Computed values

compound, symmetry, theory, lowest ω_opt(Γ) (< 0 if imaginary) [cm^-1], mean high-frequency relative permittivity, long-wavelength index of refraction (isotropic average)
YSeS, "Cm, monoclinic", PBEsol, 70.64, 8.114, 2.849